First-principles data

r2SCAN predicts that Sn7GeSi4C4 [Cm] has an average Ge nearest-neighbor distance of 2.506 Å and an average Sn nearest-neighbor distance of 2.560 Å.